r²SCAN shifted to the HSE06 gap with spin–orbit coupling run on BiGe2LiO6 (C2/c, #15) finished: energy at which direct absorption first reaches 1 per micrometre = 3.91 eV, theoretical E_onset − Eg = 0.15 eV, energy at which direct absorption first reaches 10 per micrometre = 4.28 eV, direct absorption coefficient at 589 nm = 0.00 per μm, ideal solar cell efficiency for a 0.5 μm thick absorber with direct absorption only = 0.1 %